DFT results

DFT (r2SCAN) run on CeSF [P4/nmm] finished: electron density of states mass = 0.29 m_e, effective density of conduction states at 300 K = 4e+18 per cm³, distance to the next conduction band of its spin = 0.51 eV, distance to the conduction bottom of the other spin = 0.22 eV, hole mass = 3.0 m_e, hole density of states mass = 2.9 m_e
r2SCAN+rVV10 run on Cl₆CsInNb [C2/c] finished: electron density of states mass = 6.1 m_e, effective density of conduction states at 300 K = 3.7e+20 per cm³, distance to the next conduction band of its spin = 0.00 eV, distance to the conduction bottom of the other spin = 0.47 eV, hole mass = 5.1 m_e, hole density of states mass = 4.5 m_e
r2SCAN+rVV10 run on Br₆Cs₂Pb [Fm-3m] finished: electron density of states mass = 0.25 m_e, effective density of conduction states at 300 K = 3.2e+18 per cm³, hole mass = 1.7 m_e, hole density of states mass = 6.4 m_e, effective density of valence states at 300 K = 4.1e+20 per cm³, distance to the next valence band = 0.00 eV
r2SCAN+rVV10 run on Tl2PaU2S6 [C2/m] finished: electron density of states mass = 4.7 m_e, effective density of conduction states at 300 K = 2.5e+20 per cm³, distance to the next conduction band of its spin = 0.00 eV, hole mass = 13 m_e, hole density of states mass = 9.9 m_e, effective density of valence states at 300 K = 7.8e+20 per cm³
DFT (r2SCAN) run on Rb2BaCr2O8 [R-3m] finished: electron density of states mass = 7.6 m_e, effective density of conduction states at 300 K = 5.3e+20 per cm³, distance to the next conduction band = 0.11 eV, hole mass = 4.5 m_e, hole density of states mass = 5.8 m_e, effective density of valence states at 300 K = 3.5e+20 per cm³
DFT (r2SCAN) run on CeLi₄Se₈Y₃ [R-3m] finished: electron density of states mass = 0.97 m_e, effective density of conduction states at 300 K = 2.4e+19 per cm³, distance to the next conduction band of its spin = 0.00 eV, hole density of states mass = 21 m_e, effective density of valence states at 300 K = 2.3e+21 per cm³, distance to the next valence band of its spin = 1.36 eV
r2SCAN+rVV10 run on SbSe₃Y [R-3] finished: electron density of states mass = 4.1 m_e, effective density of conduction states at 300 K = 2.1e+20 per cm³, distance to the next conduction band = 0.01 eV, hole mass = 0.68 m_e, hole density of states mass = 0.70 m_e, effective density of valence states at 300 K = 1.5e+19 per cm³
DFT (r2SCAN) run on AgBa₄O₁₂Sb₃ [Im-3m] finished: electron density of states mass = 0.26 m_e, effective density of conduction states at 300 K = 3.4e+18 per cm³, distance to the next conduction band = 3.73 eV, hole mass = 1.5 m_e, hole density of states mass = 2.3 m_e, effective density of valence states at 300 K = 8.6e+19 per cm³
r2SCAN+U run on Co₂Ge₃O₈ [C2/m] finished: electron density of states mass = 0.36 m_e, effective density of conduction states at 300 K = 5.4e+18 per cm³, distance to the next conduction band of its spin = 0.69 eV, hole mass = 3.4 m_e, hole density of states mass = 6.0 m_e, effective density of valence states at 300 K = 3.7e+20 per cm³
DFT (r2SCAN) run on F₆In₂Si [P-3m1] finished: electron density of states mass = 1.6 m_e, effective density of conduction states at 300 K = 5e+19 per cm³, distance to the next conduction band = 0.37 eV, hole mass = 2.8 m_e, hole density of states mass = 13 m_e, effective density of valence states at 300 K = 1.1e+21 per cm³
DFT (r2SCAN) run on AgCaSe₃Y [C2/m] finished: electron density of states mass = 0.47 m_e, effective density of conduction states at 300 K = 8.2e+18 per cm³, distance to the next conduction band = 0.64 eV, hole mass = 0.51 m_e, hole density of states mass = 0.94 m_e, effective density of valence states at 300 K = 2.3e+19 per cm³
DFT (r2SCAN) run on F₆RuTl₂ [C2/m] finished: electron density of states mass = 18 m_e, effective density of conduction states at 300 K = 1.9e+21 per cm³, distance to the next conduction band of its spin = 0.01 eV, hole mass = 26 m_e, hole density of states mass = 13 m_e, effective density of valence states at 300 K = 1.2e+21 per cm³
r2SCAN+rVV10 run on AsBiCs₂Sr₂ [P4mm] finished: electron density of states mass = 0.22 m_e, effective density of conduction states at 300 K = 2.6e+18 per cm³, distance to the next conduction band = 0.42 eV, hole mass = 1.5 m_e, hole density of states mass = 3.9 m_e, effective density of valence states at 300 K = 2e+20 per cm³
DFT (r2SCAN) run on KNaO₅SmTa [P4/nmm] finished: electron density of states mass = 0.96 m_e, effective density of conduction states at 300 K = 2.4e+19 per cm³, distance to the next conduction band = 0.75 eV, hole mass = 1.7 m_e, hole density of states mass = 3.1 m_e, effective density of valence states at 300 K = 1.4e+20 per cm³
r2SCAN+rVV10 run on C7H4CdN4O3 [P21/c] finished: electron density of states mass = 6.1 m_e, effective density of conduction states at 300 K = 3.8e+20 per cm³, distance to the next conduction band = 0.00 eV, hole mass = 30 m_e, hole density of states mass = 16 m_e, effective density of valence states at 300 K = 1.5e+21 per cm³
DFT (r2SCAN) run on NbO₄Y [P2/c] finished: electron density of states mass = 3.6 m_e, effective density of conduction states at 300 K = 1.7e+20 per cm³, distance to the next conduction band = 0.16 eV, hole mass = 2.2 m_e, hole density of states mass = 2.2 m_e, effective density of valence states at 300 K = 8.4e+19 per cm³